We ran r2SCAN + transition-state theory with a kT/h prefactor on O vacancy in the vicinity of the a-InGa₃Zn₂O₈/a-HfO₂ interface (5.5 Å into the amorphous HfO2 from interface 2, total charge 0, reaction: the O vacancy + H2 → 2 H on its cations) (remark: one path at one site in one model; the H2 is bound to the site; may include a change elsewhere in the stack; more than one step, with one saddle converged; a lower spin state wasn't relaxed; not checked against measurements) and found that its log10 of the zero-point-corrected reverse rate per second (at 125 °C) is -15.5 and its log10 of the zero-point-corrected reverse rate per second (at 400 °C) is -3.7.
We ran HSE06 + transition-state theory with a kT/h prefactor on a Si dangling bond bonded to two C atoms and one N atom near the interface between nitrided SiO2 and 4H-SiC(11-20) (0.6 Å into the 4H-SiC from interface 1, total charge 0, reaction: Si• + HF → Si-F + H) (remark: one path at one site in one model; the products have a lower arrangement; not checked against measurements) and found that its log10 of the zero-point-corrected reverse rate per second (at 125 °C) is -1.5 and its log10 of the zero-point-corrected reverse rate per second (at 400 °C) is 4.6.
When a Si dangling bond (backed by three Si) near the interface of Si2N2O on Si(001) (1.0 Å into the Si from interface 2, total charge -1, reaction: Si-H + H in a bond of the channel → bare Si + H2) is calculated with HSE06 + transition-state theory with a kT/h prefactor (remark: one path at one site in one model; the bonds that change differ from those named; the products have a lower arrangement; this method missed its lab check), the log10 of the zero-point-corrected reverse rate per second (at 125 °C) is 3.1 and the log10 of the zero-point-corrected reverse rate per second (at 400 °C) is 7.4.
We ran r2SCAN + transition-state theory with a kT/h prefactor on the oxygen vacancy near the interface of a HfO₂/SiO₂ bilayer on (001)-oriented Si₀.₇₅Ge₀.₂₅ strained to the lattice parameter of Si (1.2 Å into the amorphous SiO2 from interface 1, the upper (001) face of Si0.75Ge0.25 against SiO2, total charge +1, reaction: among the atoms of Si-H-Si, a step that breaks Si-H and forms O-H) (remark: one path at one site in one model; a more direct path may be much lower; the products have a lower arrangement; not checked against measurements) and found that its log10 of the zero-point-corrected reverse rate per second (at 125 °C) is 1.5 and its log10 of the zero-point-corrected reverse rate per second (at 400 °C) is 6.4.
We ran r2SCAN + transition-state theory with a kT/h prefactor on a regular O atom near the interface of an amorphous Al₂O₃ film on a bixbyite In₂O₃(001) surface (1.9 Å into the amorphous Al2O3 from interface 1, total charge +1, reaction: O-H → H on another O, sought towards the channel's middle) (remark: one path at one site in one model; the products have a lower arrangement; not checked against measurements) and found that its log10 of the zero-point-corrected reverse rate per second (at 125 °C) is 8.7 and its log10 of the zero-point-corrected reverse rate per second (at 400 °C) is 10.6.
We ran HSE06 + transition-state theory with a kT/h prefactor on silicon dangling bond with two Si neighbors and one O neighbor, near the interface of a HfO₂/SiO₂ bilayer on Si(001) (0.6 Å into the Si from interface 1, the upper (001) face of Si against SiO2, total charge +1, reaction: Si-H + H in a bond of the channel → bare Si + H2) (remark: one path at one site in one model; this method missed its lab check) and found that its log10 of the zero-point-corrected reverse rate per second (at 125 °C) is 3.8 and its log10 of the zero-point-corrected reverse rate per second (at 400 °C) is 7.8.
When a regular In-O bond near the interface of amorphous HfO2 on amorphous In2O3 (1.1 Å into the amorphous In2O3 from interface 2, total charge 0, reaction: In-O + H2 → In-H + H-O) is calculated with HISS + transition-state theory with a kT/h prefactor (remark: one path at one site in one model; an end point may not be fully relaxed; not checked against measurements), the log10 of the zero-point-corrected reverse rate per second (at 125 °C) is 5.4 and the log10 of the zero-point-corrected reverse rate per second (at 400 °C) is 8.7.
We ran HISS + transition-state theory with a kT/h prefactor on O vacancy in the vicinity of the a-InGaZnO₄/a-HfO₂ interface (0.5 Å into the amorphous InGaZnO4 from interface 2, total charge +2, reaction: H in the O vacancy + H on a nearby anion → the vacancy + H2) (remark: one path at one site in one model; not checked against measurements) and found that its log10 of the zero-point-corrected reverse rate per second (at 125 °C) is 10.0 and its log10 of the zero-point-corrected reverse rate per second (at 400 °C) is 11.4.
We ran HISS + transition-state theory with a kT/h prefactor on normal O site near the interface of an amorphous Al₂O₃ film on amorphous InGaZnO₄ (2.5 Å into the amorphous InGaZnO4 from interface 2, total charge +1, reaction: O-H → H on another O, sought towards the channel's middle) (remark: one path at one site in one model; not checked against measurements) and found that its log10 of the zero-point-corrected reverse rate per second (at 125 °C) is 5.9 and its log10 of the zero-point-corrected reverse rate per second (at 400 °C) is 9.0.
We ran r2SCAN + transition-state theory with a kT/h prefactor on O-vacancy defect near the interface of an amorphous SiO₂ film on amorphous InGaZnO₄ (model #2) (0.5 Å into the amorphous SiO2 from interface 2, total charge +1, reaction: H in the O vacancy → the vacancy + H on a nearby anion) (remark: one path at one site in one model; the products have a lower arrangement; the end differs between HSE06 and r2SCAN; not checked against measurements) and found that its log10 of the zero-point-corrected reverse rate per second (at 125 °C) is 6.0 and its log10 of the zero-point-corrected reverse rate per second (at 400 °C) is 9.0.
We ran r2SCAN + transition-state theory with a kT/h prefactor on an As dangling bond (back-bonds to one As, one Ga and one In) near Al₂O₃ on In₀.₅Ga₀.₅As(001) with an As-terminated surface (1.3 Å into the In0.5Ga0.5As from interface 1, the upper As-terminated (001) face of In0.5Ga0.5As against Al2O3, total charge +1, reaction: As-H + H in a bond of the channel → bare As + H2) (remark: one path at one site in one model; the bonds that change differ from those named; a lower spin state wasn't relaxed; not checked against measurements) and found that its log10 of the zero-point-corrected reverse rate per second (at 125 °C) is 4.4 and its log10 of the zero-point-corrected reverse rate per second (at 400 °C) is 8.1.
When O vacancy in the vicinity of the a-SiO₂/a-HfO₂ interface (5.4 Å into the amorphous SiO2 from interface 1, total charge 0, reaction: Si-Si + H2 → Si-H + H-Si) is calculated with HISS + transition-state theory with a kT/h prefactor (remark: one path at one site in one model; the products have a lower arrangement; not checked against measurements), the log10 of the zero-point-corrected reverse rate per second (at 125 °C) is -9.9 and the log10 of the zero-point-corrected reverse rate per second (at 400 °C) is -0.3.
When normal O site near the interface of an amorphous HfO₂ film on amorphous In₃GaZn₂O₈ (1.7 Å into the amorphous In3GaZn2O8 from interface 1, total charge +1, reaction: O-H → H on another O, sought towards the channel's middle) is calculated with HISS + transition-state theory with a kT/h prefactor (remark: one path at one site in one model; the products have a lower arrangement; not checked against measurements), the log10 of the zero-point-corrected reverse rate per second (at 125 °C) is 8.0 and the log10 of the zero-point-corrected reverse rate per second (at 400 °C) is 10.3.
When a Si dangling bond (backed by three Si, a model of the Pb1 centre) near the interface of Si₄O₅N₂/Si(001) interface (1.0 Å into the Si from interface 2, total charge 0, reaction: Si• + H2O → Si-OH + H) is calculated with HISS + transition-state theory with a kT/h prefactor (remark: one path at one site in one model; the bonds that change differ from those named; the released atom ends up bonded, not free; not checked against measurements), the log10 of the zero-point-corrected reverse rate per second (at 125 °C) is 7.0 and the log10 of the zero-point-corrected reverse rate per second (at 400 °C) is 9.6.
We ran HSE06 + transition-state theory with a kT/h prefactor on an O vacancy near the interface of nitrided SiO2 on Si(001) (0.2 Å into the amorphous SiO2 from interface 1, total charge 0, reaction: Si-Si + H2 → Si-H + H-Si) (remark: one path at one site in one model; an end point may not be fully relaxed; more than one step, with one saddle converged; not checked against measurements) and found that its log10 of the zero-point-corrected reverse rate per second (at 125 °C) is -8.4 and its log10 of the zero-point-corrected reverse rate per second (at 400 °C) is 0.5.
We ran r2SCAN + transition-state theory with a kT/h prefactor on a Si_3≡Si• centre near the interface of SiO₂ on Si₀.₇₅Ge₀.₂₅(001) strained to Si (0.8 Å into the Si0.75Ge0.25 from interface 2, total charge +1, reaction: Si-H + H on an anion → bare Si + H2) (remark: one path at one site in one model; the H2 is bound to the site; the same calculation in HSE06 missed its lab check) and found that its log10 of the zero-point-corrected reverse rate per second (at 125 °C) is 10.0 and its log10 of the zero-point-corrected reverse rate per second (at 400 °C) is 11.4.
We ran RPBE + transition-state theory with a kT/h prefactor on an N(Si)2 dangling-bond defect near the interfaces of Si₃N₄ with the polar faces of GaN (4.8 Å into the amorphous Si3N4 from interface 2, the N face, (000-1), of GaN against Si3N4, total charge 0, reaction: N• + H2 → N-H + H) (remark: one path at one site in one model; not checked against measurements) and found that its log10 of the zero-point-corrected reverse rate per second (at 125 °C) is 9.2 and its log10 of the zero-point-corrected reverse rate per second (at 400 °C) is 11.0.
When O vacancy in the vicinity of the a-InGaZn₄O₇/a-Al₂O₃ interface (1.9 Å into the amorphous Al2O3 from interface 1, total charge +2, reaction: H in the O vacancy + H on a nearby anion → the vacancy + H2) is calculated with r2SCAN + transition-state theory with a kT/h prefactor (remark: one path at one site in one model; not checked against measurements), the log10 of the zero-point-corrected reverse rate per second (at 125 °C) is 7.6 and the log10 of the zero-point-corrected reverse rate per second (at 400 °C) is 10.0.
When a threefold-coordinated Ga atom with one dangling bond and three N neighbours, near the interface between Al₂SiO₅ and GaN(0001) (0.9 Å into the GaN from interface 1, the Ga face, (0001), of GaN against Al2SiO5, total charge 0, reaction: Ga• + HF → Ga-F + H) is calculated with r2SCAN+rVV10 + transition-state theory with a kT/h prefactor (remark: one path at one site in one model; not checked against measurements), the log10 of the zero-point-corrected reverse rate per second (at 125 °C) is 3.7 and the log10 of the zero-point-corrected reverse rate per second (at 400 °C) is 7.7.
We ran HSE06 + transition-state theory with a kT/h prefactor on an O vacancy near the interface of amorphous Al2O3 on amorphous SiO2 (0.5 Å into the amorphous SiO2 from interface 1, total charge +1, reaction: H in the O vacancy → the vacancy + H on a nearby anion) (remark: one path at one site in one model; more than one step, with one saddle converged; the products have a lower arrangement; not checked against measurements) and found that its log10 of the zero-point-corrected reverse rate per second (at 125 °C) is 9.5 and its log10 of the zero-point-corrected reverse rate per second (at 400 °C) is 11.1.
When a Si₂Ge≡Ge• centre near the SiO₂/relaxed Si₀.₅Ge₀.₅(001) interface (0.9 Å into the Si0.5Ge0.5 from interface 1, total charge 0, reaction: Ge• + H2O → Ge-OH + H) is calculated with r2SCAN+rVV10 + transition-state theory with a kT/h prefactor (remark: one path at one site in one model; the released atom ends up bonded, not free; the products have a lower arrangement; not checked against measurements), the log10 of the zero-point-corrected reverse rate per second (at 125 °C) is 8.5 and the log10 of the zero-point-corrected reverse rate per second (at 400 °C) is 10.5.
We ran RPBE + transition-state theory with a kT/h prefactor on an unsaturated bond on a Ga atom bonded to three N atoms, close to the interface of SiO₂ on the polar faces of Al₀.₂₅Ga₀.₇₅N (0.6 Å into the Al0.25Ga0.75N from interface 1, the metal face, (0001), of Al0.25Ga0.75N against SiO2, total charge 0, reaction: among the atoms of Ga• + HF, a step that breaks O-H and forms O-H) (remark: one path at one site in one model; a more direct path may be much lower; more than one step, with one saddle converged; not checked against measurements) and found that its log10 of the zero-point-corrected reverse rate per second (at 125 °C) is 10.2 and its log10 of the zero-point-corrected reverse rate per second (at 400 °C) is 11.6.
When a Si dangling bond (backed by two Si and one O) near the interface of HfO2 on Si(001) (0.6 Å into the Si from interface 2, the lower (001) face of Si against HfO2, total charge 0, reaction: Si-H + H′2 → Si-H′ + HH′) is calculated with HSE06 + transition-state theory with a kT/h prefactor (remark: one path at one site in one model; the products have a lower arrangement; this method missed its lab check), the log10 of the zero-point-corrected reverse rate per second (at 125 °C) is -3.3 and the log10 of the zero-point-corrected reverse rate per second (at 400 °C) is 3.6.
We ran r2SCAN + transition-state theory with a kT/h prefactor on intact Hf–O bond near the amorphous HfO₂/amorphous Al₂O₃ interface (1.3 Å into the amorphous HfO2 from interface 1, total charge 0, reaction: Hf-O + H2 → Hf-H + H-O) (remark: one path at one site in one model; the bonds that change differ from those named; not checked against measurements) and found that its log10 of the zero-point-corrected reverse rate per second (at 125 °C) is 4.9 and its log10 of the zero-point-corrected reverse rate per second (at 400 °C) is 8.4.
When a regular Si-Si bond near the interface of SiO2 on relaxed Si0.25Ge0.75(001) (0.7 Å into the Si0.25Ge0.75 from interface 2, total charge +1, reaction: Si-H-Si → Si-Si + H on a nearby anion) is calculated with r2SCAN + transition-state theory with a kT/h prefactor (remark: one path at one site in one model; the products have a lower arrangement; not checked against measurements), the log10 of the zero-point-corrected reverse rate per second (at 125 °C) is -1.2 and the log10 of the zero-point-corrected reverse rate per second (at 400 °C) is 4.8.
When an O vacancy near the interface of GeO2 on Ge(001) (0.6 Å into the amorphous GeO2 from interface 1, total charge 0, reaction: Ge-Ge + H2O → Ge-OH + H-Ge) is calculated with r2SCAN+rVV10 + transition-state theory with a kT/h prefactor (remark: one path at one site in one model; an end point may not be fully relaxed; may include a change elsewhere in the stack; not checked against measurements), the log10 of the zero-point-corrected reverse rate per second (at 125 °C) is -0.4 and the log10 of the zero-point-corrected reverse rate per second (at 400 °C) is 5.2.
When an unsaturated bond on a Ga atom bonded to three N atoms, close to the interface of Si₃N₄ on the polar faces of Al₀.₂₅Ga₀.₇₅N (0.6 Å into the Al0.25Ga0.75N from interface 1, the metal face, (0001), of Al0.25Ga0.75N against Si3N4, total charge 0, reaction: Ga• + H2O → Ga-OH + H) is calculated with LC-ωPBE + transition-state theory with a kT/h prefactor (remark: one path at one site in one model; the bonds that change differ from those named; a higher saddle may be missing; the products have a lower arrangement; not checked against measurements), the log10 of the zero-point-corrected reverse rate per second (at 125 °C) is 3.3 and the log10 of the zero-point-corrected reverse rate per second (at 400 °C) is 7.5.
We ran r2SCAN+rVV10 + transition-state theory with a kT/h prefactor on a Ga dangling bond (backed by three N) near the interface of Al2O3 on Al0.25Ga0.75N(0001) (0.9 Å into the Al0.25Ga0.75N from interface 1, the Ga face, (0001), of Al0.25Ga0.75N against Al2O3, total charge 0, reaction: Ga• + HF → Ga-F + H) (remark: one path at one site in one model; the released atom ends up bonded, not free; not checked against measurements) and found that its log10 of the zero-point-corrected reverse rate per second (at 125 °C) is 5.2 and its log10 of the zero-point-corrected reverse rate per second (at 400 °C) is 8.6.
When a regular Al-O bond near the interface of Al2O3 on Ga-terminated GaAs(001) (1.2 Å into the amorphous Al2O3 from interface 1, the upper cation-terminated (001) face of GaAs against Al2O3, total charge 0, reaction: Al-O + HF → Al-F + H-O) is calculated with RPBE + transition-state theory with a kT/h prefactor (remark: one path at one site in one model; the bonds that change differ from those named; may include a change elsewhere in the stack; not checked against measurements), the log10 of the zero-point-corrected reverse rate per second (at 125 °C) is -4.3 and the log10 of the zero-point-corrected reverse rate per second (at 400 °C) is 3.0.
We ran r2SCAN + transition-state theory with a kT/h prefactor on O vacancy in the vicinity of the a-InGaZn₄O₇/a-HfO₂ interface (2.9 Å into the amorphous InGaZn4O7 from interface 2, total charge 0, reaction: the O vacancy + H2 → 2 H on its cations) (remark: one path at one site in one model; not checked against measurements) and found that its log10 of the zero-point-corrected reverse rate per second (at 125 °C) is -4.2 and its log10 of the zero-point-corrected reverse rate per second (at 400 °C) is 3.0.
When O vacancy in the vicinity of the a-In₃GaZn₂O₈/a-Al₂O₃ interface (2.6 Å into the amorphous In3GaZn2O8 from interface 1, total charge +1, reaction: H in the O vacancy → the vacancy + H on a nearby anion) is calculated with HSE06 + transition-state theory with a kT/h prefactor (remark: one path at one site in one model; an end point may not be fully relaxed; more than one step, with one saddle converged; the products have a lower arrangement; not checked against measurements), the log10 of the zero-point-corrected reverse rate per second (at 125 °C) is -1.7 and the log10 of the zero-point-corrected reverse rate per second (at 400 °C) is 4.5.
We ran HISS + transition-state theory with a kT/h prefactor on a twofold-coordinated N with a dangling bond (bonded to two Si) near the Si₃N₄/Si(001) interface (4.3 Å into the amorphous Si3N4 from interface 2, total charge 0, reaction: N• + H2 → N-H + H) (remark: one path at one site in one model; not checked against measurements) and found that its log10 of the zero-point-corrected reverse rate per second (at 125 °C) is 3.9 and its log10 of the zero-point-corrected reverse rate per second (at 400 °C) is 7.8.